crystal	symmetry	system	method	remark	enthalpy of formation [eV atom⁻¹]
monoclinic VTa₂TiC₂	Pm	-	GGA-PBE	-	-0.6
monoclinic NbTaScLaO₈	Cm	superlattice period 1 + 1	GGA-PBEsol	-	-3.1
rhombohedral W₆MoTa	R-3m	superlattice period 2 + 2	r²SCAN	-	-0.1
LaPt2AlSi	P4/nmm	-	MS2	doubtful: it includes the strain energy of another functional's geometry	-1.0
TaS₂	-	isolated sheet	optB88-vdW	-	-1.2
orthorhombic Nb₂KRbO₆	Pma2	superlattice period 2 + 2	MACE-MPA-0 (machine-learned potential)	-	-2.6
monoclinic WNbS₂Se₂	Pm	-	PBE+D3(BJ)	-	-0.9
tetragonal VHfCN	P4/mmm	-	GGA-PBE	doubtful: it includes the strain energy of another functional's geometry	-0.9
SnGe3S2TeSe	Pm	1 + 1 superlattice	r²SCAN+rVV10	doubtful: it includes the strain energy of another functional's geometry	-0.2
trigonal Ni₂PtPdCo₂	P3m1	superlattice period 2 + 2	PET-OMat-S (machine-learned potential)	-	0.0
orthorhombic Mo₄WTa	Cmmm	superlattice period 1 + 1	GGA-PBEsol	-	0.0
CoNiSi2Ge2	P4mm	1 + 1 superlattice	PET-OMat-S (machine-learned potential)	-	-0.3
monoclinic VScSiGe	Pm	superlattice period 1 + 1	LDA	doubtful: it includes the strain energy of another functional's geometry	-0.6
trigonal GeSSe	P3m1	-	LDA	-	-0.3
FeNiB2	Pmn21	-	GGA-PBE	-	-0.3
KCuMnS2	I-4m2	-	GGA-PBEsol	-	-0.7
rhombohedral WTaN	R3m	superlattice period 1 + 1	r²SCAN+rVV10	-	-0.5
Pb2Cd2Se2TeS	Pm	1 + 1 superlattice	r²SCAN	-	-0.6
tetragonal InCdCuMn	P4mm	-	LDA	doubtful: it includes the strain energy of another functional's geometry	0.2
rhombohedral SnTiBiLiO₆	R3	superlattice period 2 + 2	r²SCAN	-	-2.2
SbNbC2	-	sheet	LDA	-	0.7
trigonal NbTaN₂	P-3m1	-	SevenNet-0 (machine-learned potential)	-	-1.0
ScInGaN3	Imm2	-	WC	doubtful: it includes the strain energy of another functional's geometry	-0.8
Janus SnSSe	P3m1	-	PBE+D3(BJ)	-	-0.4